Calculated properties

With r²SCAN, we obtain for a Si vacancy near the interface of SiO2 on Si0.75Ge0.25(110) strained to Si (6.5 Å into the Si0.75Ge0.25 from interface 2, at a site bonded to 2 Ge + 2 Si, Fermi level at the VBM of Si0.75Ge0.25, against Si) (remark: one site in one model; the defect moves or rebonds away from this site; not checked against measurements) a formation energy for a defect charge of -3 of 5.16 eV.

With ωB97X-D3(BJ), we obtain for the product complex of the gas-phase ligand exchange Ru(acac)2(CO)2 + Al(CH3)2Cl → Ru(acac)Cl(CO)2 + Al(acac)(CH3)2 (singlet; acac: acetylacetonate) a d(Al–O) for the bond formed by the reaction of 1.94 Å and an Al–O Mayer BO (bond made in the reaction) of 1.02.

With HSE06 ΔSCF on r²SCAN geometries, we obtain for an O atom (of a hydroxyl; neighbours Ga at 1.89 Å (which has 4 O), Ga at 1.92 Å (4 O); H at 0.972 Å; 0.97 Å from the defect) at interstitial H (charge +1; as a hydroxyl; nearest metals Ga at 2.4 Å, Ga at 2.5 Å, Ga at 2.9 Å, Ga at 3.1 Å and Zn at 3.3 Å) in gallium zinc oxide (amorphous, 5 Ga per 1 Zn) (remark: a learned potential made the glass; without the cell's charged background, about 0.2 eV higher per unit of positive charge) a ΔBE(O 1s) relative to the O mean in the defect-free film of 2.10 eV.

Calculations on the (112)[1-10] symmetric tilt grain boundary in C11b WSi2 (normal tensile loading at 0 K, zero lateral strain, bicrystal of 42 sites, 4.5 Å minimum width, 14 Å GB spacing, cutoff 450 eV) with RPBE (remark: not checked against measurements; usually a few % past an instability) yield an ideal tensile strength (maximum normal stress) of 23.1 GPa.

Calculations on interstitial iron in α-Al₂O₃ (spin-polarized, total moment 0 μB at charge state +2 and 1 μB at charge state +1, not the lowest-energy structure but a metastable one at charge state +1) with r²SCAN + one-dimensional multiphonon theory with HSE06 coupling (remark: the spin is unsure; a lower electronic state was found; a real capture probably passes through an excited state; from an extrapolated curve; other routes probably dominate; depends on where the coupling is taken; such values missed their lab check badly, and real capture can be far faster) yield an electron capture cross section by direct multiphonon emission at 300 K for the defect in charge state +2 of 6.1e-16 cm².

With transition-state theory with Eckart tunneling on PBE0-D3(BJ)//ωB97X-D3(BJ), we obtain for the vapor-phase conversion of GaH(C₂H₅)₂ and SiH₄ into GaH₂(C₂H₅) and SiH₃CH₂CH₃ by exchange of ligands (remark: not checked against measurements) a log₁₀[k∞(100 °C)/(cm³ molec⁻¹ s⁻¹)] of -28.4, a log₁₀[k∞(200 °C)/(cm³ molec⁻¹ s⁻¹)] of -25.3, a log₁₀[k∞(300 °C)/(cm³ molec⁻¹ s⁻¹)] of -23.3 and a log₁₀[k∞(400 °C)/(cm³ molec⁻¹ s⁻¹)] of -21.9.

With HSE06-D3(BJ)//r²SCAN+rVV10 with a CCSD(T) cluster correction, we obtain for the reaction N-SiH2(NEt2)* + NH2 → N-SiH2(NEtCHMe)* + NH3 (hydrogen abstraction by a radical; following N-H* + SiH2(NEt2)2 → N-SiH2(NEt2)* + HNEt2; the grafted Si is bonded to one NH of the surface) on β-Si3N4(0001) with 6.0 NH2 and 6.0 NH per nm² (1.50 nm² cell) (remark: not checked against measurements) an E_rxn (non-interacting reactants to non-interacting products) of -0.69 eV, a relative energy of the adsorbed product state before desorption (separated reactants = 0) of -0.83 eV and an energy required to desorb the gaseous product of 0.13 eV.

With CCSD(T)//ωB97X-D3(BJ), we obtain for the gas-phase dissociative ionization e⁻ + GeH3(OSiMe3) → GeH3⁺ + OSiMe3 + 2 e⁻ (remark: not checked against measurements) a 0 K thermochemical threshold energy of 12.51 eV.

With DD-PBE0 on HSE06 geometries, we obtain for a defect pair of a germanium substitutional on aluminum and a sulfur substitutional on nitrogen in wurtzite AlN (charge +1, spin 1/2, about Cs symmetry, nucleus: S with 3 Al at 2.23 to 2.27 Å and 1 Ge at 2.34 Å, part of the defect, 2.34 Å from the atom with the most spin) (remark: this charge is never the stable one) a CQ(³³S) of -6.05 MHz and a N↑ − N↓ in the atom's Voronoi cell of -0.004 electrons.

With LAK on r²SCAN geometries, we obtain for a Zn atom (bonded to 4 O; 3.51 Å from the defect) at an O vacancy (charge 0; the missing O was bonded to 1 In and 3 Zn; nearest metals Zn at 1.5 Å, Zn at 2.0 Å, Zn at 2.4 Å, In at 2.5 Å and Zn at 3.1 Å) in indium zinc oxide (amorphous, 1 In per 5 Zn) (remark: such values missed their lab check; a learned potential made the glass) a ⁶⁷Zn quadrupolar coupling constant C_Q of -9.3 MHz.

Calculations on Si substituted at the Ru position in non-crystalline Ru₇₂B₂₈ (averaged over the different sites) with PBEsol on r²SCAN geometries (remark: not checked against measurements; a learned potential made the glass; some hops end in hardly any well; other atoms move most in some hops; sites were chosen for an easy hop of the host's atom) yield a hopping barrier to a neighbouring vacant Ru site of 0.81 eV.

Calculations on a defect pair of a substitutional aluminum atom and a substitutional tin atom in diamond cubic Si in Fd3̄m (M_tot = 1 μ_B at q = 0, M_tot = 0 μ_B at q = -1) with HISS (remark: the pair isn't bound at some charges; this method missed its lab check) yield a (0/-1) level relative to the valence band maximum of 0.31 eV and a (0/-1) level's depth below the conduction band minimum of 1.11 eV.

Calculations on a vanadium substitutional on aluminum in cubic ordered Ga₀.₂₅Al₀.₇₅P in P4̄3m (ordered phase of the alloy) with DD-RSH-CAM (remark: this method missed its lab check on levels) yield a zero-phonon line for hole capture in charge state -1 of 1.93 eV, a lattice reorganization energy λ (h⁺ capture, initial q = -1) of 0.23 eV, a mean phonon energy ħω for hole capture at q = -1 of 39 meV, a lower limit of the Huang-Rhys parameter for hole capture at q = -1 of 5.9, a classical activation energy for non-radiative capture of a hole by the defect with charge -1 of 3.14 eV and a peak emission energy Eem for hole capture at charge -1 (if radiative) of 1.70 eV.

With r²SCAN, we obtain for interstitial Cl in ZrSi2 in Cmcm (another low site, Cl takes a site of Si and pushes that atom out, Cl next to 2 Zr and 7 Si, host Si displaced off the lattice sites, 0.58 Å from the nearest ideal Si site) (remark: rough, from a coarse k-mesh) a V_rel of 23.3 Å^3.

With PBEsol on HSE06 geometries, we obtain for a defect pair of a nitrogen substitutional on oxygen and a sulfur substitutional on oxygen in wurtzite OZn in P6₃mc (charge +2, spin 1/2, about C1 symmetry, nucleus: Zn with 3 O at 1.92 to 1.95 Å and 1 S at 2.33 Å, 3.24 Å from the atom with the most spin) a zinc-67 nuclear quadrupole coupling constant (NQCC) of 25.7 MHz and a N↑ − N↓ in the atom's Voronoi cell of 0.008 electrons.

Calculations on a C atom (bonded to 2 H, O and C; C-O 1.47 Å, C-C 1.51 Å; one of 2 alike) of intact adsorbed Si(OEt)4 on Mo(110), with half a layer of O in threefold hollows (2×1) (coverage 0.89 per nm²) with r²SCAN ΔSCF on r²SCAN+rVV10 geometries (remark: not checked against measurements; at best metastable, as a reacted form is lower) yield a core-level C 1s binding-energy shift (relative to C bonded to 2 H, O and C in gaseous Si(OEt)4, after adding the adsorbate-free surface's work function) of -0.46 eV, an initial-state part of the C 1s shift (relative to C bonded to 2 H, O and C in gaseous Si(OEt)4, after adding the adsorbate-free surface's work function) of 1.75 eV and a final-state (screening) part of the C 1s shift (relative to C bonded to 2 H, O and C in gaseous Si(OEt)4, after adding the adsorbate-free surface's work function) of -2.21 eV.

With r²SCAN, we obtain for a defect pair of a substitutional arsenic atom and a native carbon interstitial in cubic C in Fd3̄m (lowest-energy configuration for each charge state) (remark: the spin is unsure) a lowest principal value of the defect elastic dipole, q = +1, Fermi energy at the valence-band maximum (expansion positive) of 42.1 eV, a P2 (principal elastic dipole components ordered P1 ≤ P2 ≤ P3, positive = expansive), q = +1, EF = E_VBM of 47.7 eV and a highest elastic dipole principal value for the defect with charge +1, Fermi level at the top of the valence band (expansion positive) of 92.7 eV.

With HSE06, we obtain for Si on Ga's site with added H near the interface of amorphous Al2O3 on β-Ga2O3(-201) (2.3 Å on the β-Ga₂O₃ side of interface 1) (remark: one site in one model; its depth differs with its charge; not checked against measurements) a binding energy (positive if bound) relative to interstitial H 4.3 Å into the β-Ga2O3 (Fermi level at the VBM of β-Ga2O3) of 0.05 eV, a binding energy (positive if bound) relative to interstitial H 4.3 Å into the β-Ga2O3 (Fermi level at mid-gap of β-Ga2O3) of 0.05 eV and a binding energy (positive if bound) relative to interstitial H 4.3 Å into the β-Ga2O3 (Fermi level at the CBM of β-Ga2O3) of 0.05 eV.

Calculations on the band of the bend of OH bonded to Ga (the lower in wavenumber of 2 such; one mode per cell) at the reacting site before the step O-H* + AlMe3 → O-AlMe2* + CH4 on a-InGaZnO₄ (6.9 OH/nm²) (cell area 1.2 nm²) with PBEsol (remark: not checked against measurements; one small patch, and a learned potential made the glass) yield an infrared intensity I⊥ (per cell, field perpendicular to the surface plane) of 26 km/mol.

Calculations on an In atom (bonded to 6 O; 3.48 Å from the defect) at interstitial H (charge -1; as H on metal; nearest metals Zn at 1.7 Å, Zn at 1.8 Å, Zn at 2.9 Å, Zn at 2.9 Å and In at 3.1 Å) in amorphous mixed oxide of indium, gallium and zinc in the atomic proportions 5:1:6 with LAK on r²SCAN geometries (remark: such values missed their lab check, which had only other elements; a learned potential made the glass; usually not the lowest form at this charge) yield a ¹¹⁵In nuclear quadrupole coupling constant (C_Q) of 139 MHz.

Calculations on Cd on Al's site in TiAl3 in I4/mmm (the lowest of the inequivalent sites, rich limits set by the pure elements or spontaneous vacancies, ignoring other compounds) with RPBE on r²SCAN geometries (remark: not checked against measurements) yield a Cd impurity formation energy in the Ti-rich limit, referenced to bulk Cd of 0.64 eV and a Cd impurity formation energy in the Al-rich limit, referenced to bulk Cd of 1.16 eV.

Calculations on CH₂C(CH)CH₂(a) → CH₂C(C)CH₂(a) + H(a) on the Al-terminated (101̄1) face of Ni₂Al₃ with rev-vdW-DF2 (remark: this method missed its lab check) yield an Ea from the adsorbed reactant of 1.70 eV.

Calculations on N diffusion along the (11-24)[1-100] symmetric tilt grain boundary in hcp Ru with RPBE (remark: the same calculation in r2SCAN missed its lab check) yield an interstitial N migration energy along [11̄00] of 1.49 eV and an interstitial N migration energy along [224̄3̄] of 1.18 eV.

Calculations on a tantalum substitutional on titanium in cubic RuTi in Pm3̄m with PBEsol on r²SCAN geometries (remark: not checked against measurements) yield a solution energy of Ta relative to bulk Ta and bulk Ti of 0.64 eV.

Calculations on [Au(SO₄)₂(H₂O)₂]− in water (square planar, singlet, ligand bound by 2 sulfuryl O; ligand, in any protonation state: sulfate) with ωB97M-V/SMD//B3LYP-D4 with no outer waters yield an orbital energy of the HOMO of -10.445 eV, a lowest unoccupied molecular orbital (LUMO) energy (state may be diffuse) of -1.982 eV, a ΔG_solv (implicit solvent) of -382.8 kJ/mol and a dipole moment in the center-of-mass frame of 20.71 D.

Calculations on the elementary step RhCl(CO)₂* + H* → Rh(CO)₂* + HCl* on Rh(100) with harmonic transition-state theory on r²SCAN+rVV10//rev-vdW-DF2 (remark: the same calculation in rev-vdW-DF2 missed its lab check on barriers; close to its periodic image, so may depend on the cell's size; the path's real top is probably higher; only an estimate, as no saddle converged; a reactant or product has no intact minimum) yield a log10 of the forward rate constant in s⁻¹ at 200 °C, per site at unit coverages of -4.0, a log10 of the forward rate constant in s⁻¹ at 300 °C, per site at unit coverages of -0.8 and a log10 of the forward rate constant in s⁻¹ at 400 °C, per site at unit coverages of 1.5.

With RPBE, we obtain for an isolated Ti adatom on Re(0001) (remark: the same calculation in r2SCAN+rVV10 missed its lab check on barriers) a ΔE_hop, easy direction of 0.194 eV.

With r²SCAN, we obtain for a defect pair of a nitrogen substitutional on carbon and interstitial nitrogen in 4H-CSi (4H polytype, charge +1, Cs symmetry, local vibrational mode: the 4th highest of 5, in a phonon gap) (remark: its lab check passed, but had no case like this) a ¹⁴N → ¹⁵N isotope shift of the harmonic frequency with both defect N atoms substituted of -4.3 cm^-1.

With HSE06, we obtain for Al on Hf's site next to N on O's site in HfO2 in Pca21 (charge +1, spin 1/2, on the O site with 3 Hf at a mean 2.10 Å, about C1 symmetry, nucleus: O with 1 Al at 1.93 Å and 2 Hf at 2.05 to 2.12 Å, 2.67 Å from the atom with the most spin) (remark: the electron may be partly the host's own) an isotropic part of the ¹⁷O hyperfine tensor of -5.28 MHz, an A_dip(¹⁷O) (A∥ = A_iso + 2A_dip) of -3.12 MHz, a ¹⁷O quadrupole coupling constant of 1.90 MHz, a quadrupole asymmetry parameter of 0.67, a N↑ − N↓ in the atom's Voronoi cell of 0.017 electrons and a s-projected spin magnetization within the atom's PAW sphere of 0.001 electrons.

Calculations on Fe on Ge's site in rutile GeO2 in P42/mnm (in its lowest form at each charge) with r²SCAN (remark: not checked against measurements) yield a relaxation volume in charge state 0 of -1.5 Å^3.

Calculations on the aqueous conversion of [Mn(C4H5O6)(H2O)4]⁺ (octahedral, sextet, ligand bound by 1 alcohol OH and 1 carboxyl O, protonated at alcohol O, carboxyl O and coordinated alcohol O) to [Mn(C4H5O6)(H2O)5]⁺ (octahedral, sextet, ligand bound by 1 carboxyl O, protonated at alcohol O ×2 and carboxyl O) (balanced by liquid water; ligand, in any protonation state: L-tartrate) with PBE0-D3(BJ)/SMD//B3LYP-D4 with no outer waters (remark: not checked against measurements) yield a standard free energy change ΔG° at 25 °C of -2.8 kJ/mol.

With r²SCAN+rVV10, we obtain for an isolated GaN(101̄0) slab of 6 cation planes built from the P6_3mc wurtzite phase (2x1 slab supercell without adsorbates) (remark: this method missed its lab check) an interlayer relaxation between cation layers 1 and 2 relative to the bulk (numbered from the surface, averaged over both faces) of -2.7 %, an interlayer relaxation between cation layers 2 and 3 relative to the bulk (numbered from the surface, averaged over both faces) of -0.5 % and an interlayer relaxation between cation layers 3 and 4 relative to the bulk (numbered from the surface, averaged over both faces) of -0.3 %.